First-principles data

r2SCAN+rVV10 run on 180° ferroelectric domain wall parallel to (010) in the polar orthorhombic (Pca2_1) phase of ZrO2, Pbca-type wall configuration (polar layers in register, tetragonal pattern reversed) at a biaxial strain of -3% across the polar axis (remark: not checked against measurements) finished: γ_DW = -80.9 mJ/m², wall-migration energy barrier for a single step of the entire wall, with O moving across the cation plane = 138.1 mJ/m², ΔP_wall, oxygen crossing the cation plane = 126.8 μC/cm², expansion across the domain wall = -4 pm
r2SCAN meta-GGA run on the 180° domain wall on (010) in polar orthorhombic (Pca21) Hf0.5Zr0.5O2, with the tetragonal pattern reversed and the polar layers in register, which is locally Pbca, cations ordered in planes that alternate along c, at -1% biaxial strain across the polar axis (remark: not checked against measurements) finished: γ_DW = -40.4 mJ/m², barrier for the whole wall to move one step, with oxygen staying in its cation tetrahedron = 485.9 mJ/m², polarization change across the domain wall, O staying in its cation tetrahedron = 110.7 μC/cm²
HSE06 on r2SCAN+rVV10 geometries run on 180° ferroelectric domain wall parallel to (010) in the polar orthorhombic (Pca2_1) phase of HfO2, Pbca-type wall configuration (polar layers in register, tetragonal pattern reversed) at a biaxial strain of -2% across the polar axis (remark: not checked against measurements) finished: γ_DW = -59.4 mJ/m², barrier for the whole wall to move one step, with oxygen staying in its cation tetrahedron = 461.4 mJ/m²
LDA on r2SCAN+rVV10 geometries run on the 180° domain wall on (21-30) in wurtzite MgS, an IDB* with a kink every 2½ cells, whose step moves those kinks (remark: not checked against measurements) finished: γ_DW = 102 mJ/m², DW migration barrier (whole wall, one step) = 65.2 mJ/m²